cubic Cr3GaO (Pm-3m)
functional: PW91
near-Fermi-level density of states (DOS, window half-width ≈ 0.2 eV): 0.930 states/eV per atom

cubic Ti3Sn (Pm-3m)
functional: GGA-PBEsol
near-Fermi-level density of states (DOS, window half-width ≈ 0.2 eV): 1.424 states/eV per atom
⟨vF⟩: 1.873 10⁵ m/s

NiAs-type chromium arsenide
functional: LDA (VWN)
near-Fermi-level density of states (DOS, window half-width ≈ 0.2 eV): 0.714 states/eV per atom
⟨vF⟩: 3.117 10⁵ m/s
spin polarisation in the vicinity of the Fermi level: 18.60 %
largest local spin magnetic moment μ_spin: 2.040 Bohr magnetons
observed: CrAs (MnP type, Pnma): ordered moment = 1.67 μB (for Cr, double helix)

hexagonal CeIr5 (P6/mmm)
functional: r2SCAN+SOC
near-Fermi-level density of states (DOS, window half-width ≈ 0.2 eV): 1.226 states/eV per atom

trigonal Ti2MoCu3 (P3m1)
functional: GGA-PBEsol
near-Fermi-level density of states (DOS, window half-width ≈ 0.2 eV): 0.942 states/eV per atom

rhombohedral ordered Sn0.25Si0.75 (R-3m)
functional: DFT-LDA
near-Fermi-level density of states (DOS, window half-width ≈ 0.2 eV): 0.502 states/eV per atom
⟨vF⟩: 7.811 10⁵ m/s

rhombohedral PbSiAs2 (R3m)
functional: rVV10
near-Fermi-level density of states (DOS, window half-width ≈ 0.2 eV): 0.189 states/eV per atom
⟨vF⟩: 3.876 10⁵ m/s

hexagonal TlNa2 (P6/mmm)
functional: PBE+SOC
remark: doubtful
near-Fermi-level density of states (DOS, window half-width ≈ 0.2 eV): 0.456 states/eV per atom
⟨vF⟩: 5.042 10⁵ m/s

tetragonal ordered Hf0.5Ti0.5N (P4/mmm)
functional: WC
near-Fermi-level density of states (DOS, window half-width ≈ 0.2 eV): 0.399 states/eV per atom
⟨vF⟩: 7.573 10⁵ m/s

L12-ordered CuAu3
functional: SCAN
remark: doubtful
near-Fermi-level density of states (DOS, window half-width ≈ 0.2 eV): 0.315 states/eV per atom
⟨vF⟩: 8.375 10⁵ m/s

FeOCl, sheet
functional: AM05
remark: not the ground state
near-Fermi-level density of states (DOS, window half-width ≈ 0.2 eV): 1.010 states/eV per atom
spin polarisation in the vicinity of the Fermi level: -48.22 %
largest local spin magnetic moment μ_spin: 3.385 Bohr magnetons

zirconium ditelluride, sheet, +1% uniaxial strain along a shortest lattice vector
functional: GGA-PBEsol
near-Fermi-level density of states (DOS, window half-width ≈ 0.2 eV): 0.323 states/eV per atom
energy difference ΔE with respect to the unstrained lattice: 0.731 meV atom⁻¹
uniaxial stress as force per unit width (positive for tension): 0.424 N/m

NbMoN2 (P-3m1), -3% uniaxial strain along [0001], other dimensions held
functional: GGA-PBE
near-Fermi-level density of states (DOS, window half-width ≈ 0.2 eV): 0.389 states/eV per atom
uniaxial normal stress (compression negative): -25.17 GPa

tetragonal ordered Ta0.5Nb0.5Ru (P4/mmm)
functional: rSCAN
near-Fermi-level density of states (DOS, window half-width ≈ 0.2 eV): 0.814 states/eV per atom

cubic MgAg2In (Fm-3m)
functional: r2SCAN meta-GGA
near-Fermi-level density of states (DOS, window half-width ≈ 0.2 eV): 0.195 states/eV per atom
⟨vF⟩: 14.66 10⁵ m/s

ZrSi2C2Sn (Imm2)
functional: GGA-PBEsol
near-Fermi-level density of states (DOS, window half-width ≈ 0.2 eV): 0.462 states/eV per atom